{"formula": "amorphous Hf18.8Al9.4La9.4O55.5N6.9", "xc": "r2SCAN+rVV10", "remark": "a learned potential made the glass; this method failed its lab check; its conductivities tend to be low", "vibrational thermal conductivity at 600 K in the Allen–Feldman model [W m-1 K-1]": 0.909}
{"formula": "amorphous germanium-antimony-tellurium-sulfur (8 at.% Ge, 19 at.% Sb, 18 at.% Te and 55 at.% S)", "xc": "r2SCAN+rVV10", "remark": "a learned potential made the glass; this method failed its lab check; its conductivities tend to be low", "vibrational thermal conductivity at 600 K in the Allen–Feldman model [W m-1 K-1]": 0.168}